Calculated properties

VCr$_{3}$Se$_{3}$S$_{3}$ in P1, No. 1 was studied in HISS (remark: not the ground state), where its total magnetic moment per atom equals 1.10 μB per atom.
Heusler MnCo$_{2}$Sn was studied in revTPSS, where its total magnetic moment per atom equals 1.26 μB per atom. When MnCo2Sn (Fm-3m) is measured, the saturation moment per atom is 1.27 μB.
Within r2SCAN, Mn$_{3}$FeAl$_{4}$ in P4/mmm, No. 123 (biaxial ε$_{∥}$ = +3%, (110) plane) (remark: doubtful: the cell isn't fully relaxed) is found to have a total magnetic moment per atom of 1.27 μB per atom.
FeRu3 in C2/m was studied in r2SCAN (remark: not the ground state), where its total magnetic moment per atom equals 0.62 μB per atom.
Within PBEsol, GdPdZn2Al in Imm2 is found to have a total magnetic moment per atom of 1.42 μB per atom.
Within HSE06, Mn$_{2}$CoSi in F$\bar{4}$3m, No. 216 (fixed Mn$_{2}$RuSi cell) is found to have a total magnetic moment per atom of 2.25 μB per atom.
Fr$_{2}$MnI$_{2}$Cl$_{4}$ in I4/mmm, No. 139 ((001)-plane biaxial strain: +1%, cell clamped out of plane) was studied in r2SCAN, where its total magnetic moment per atom equals 0.33 μB per atom.
Within HSE06, SrCaTi2F10 in C2 is found to have a total magnetic moment per atom of 0.14 μB per atom.
Ti$_{4}$NbCu$_{3}$ in P4/mmm, No. 123 was studied in LDA, where its total magnetic moment per atom equals 0.18 μB per atom.
Within HSE06, HfVSi$_{2}$O$_{7}$ in C2, No. 5 (4.5 GPa) is found to have a total magnetic moment per atom of 0.27 μB per atom.
Within PBEsol, Ti$_{2}$Te in P6$_{3}$/mmc, No. 194 (fixed Pt$_{2}$Te cell) is found to have a total magnetic moment per atom of 0.48 μB per atom.
ilmenite TiFeO$_{3}$ in R$\bar{3}$, No. 148 was studied in vdW-DF2, where its total magnetic moment per atom equals 0.80 μB per atom.
NiCo$_{2}$Pd in P4mm, No. 99 was studied in r2SCAN, where its total magnetic moment per atom equals 1.20 μB per atom.
MnCo$_{5}$P in P4/mmm, No. 123 was studied in LDA, where its total magnetic moment per atom equals 0.25 μB per atom.
Within r²SCAN+rVV10, Fe$_{6}$AlGe in P4/mmm, No. 123 is found to have a total magnetic moment per atom of 1.83 μB per atom.
Within optB86b-vdW, Mn$_{2}$FeAl$_{3}$ in P4/mmm, No. 123 is found to have a total magnetic moment per atom of 0.69 μB per atom.
TiGe in P$\bar{6}$m2, No. 187 was studied in HSE06, where its total magnetic moment per atom equals 0.51 μB per atom.
SrGdO$_{4}$ in Cm, No. 8 was studied in r2SCAN (remark: doubtful: the cells may be in different spin or electronic states, so their differences needn't come from the stated change), where its total magnetic moment per atom equals 1.00 μB per atom.
L12-ordered Ni$_{3}$Co was studied in HSE06, where its total magnetic moment per atom equals 1.08 μB per atom. Measurements on Co0.25Ni0.75 (alloy, Fm-3m) find a saturation moment per atom of 0.89 μB.
Within HSE06, RuCoPbO$_{6}$ in P312, No. 149 (2 GPa) is found to have a total magnetic moment per atom of 0.33 μB per atom.
Within PBEsol, cubic MnZrF$_{6}$ (biaxial ε$_{∥}$ = +1%, (001) plane) is found to have a total magnetic moment per atom of 0.62 μB per atom.
Ba$_{2}$TiMn$_{3}$As$_{4}$O$_{2}$ in Fmmm, No. 69 was studied in PBEsol (remark: not the ground state), where its total magnetic moment per atom equals 0.74 μB per atom.
Within r²SCAN+SOC, SrFe2O6 in P-31m (remark: not the ground state) is found to have a total magnetic moment per atom of 0.67 μB per atom.
tetragonal MnIrCu2 in No. 139 was studied in HSE06, where its total magnetic moment per atom equals 1.13 μB per atom.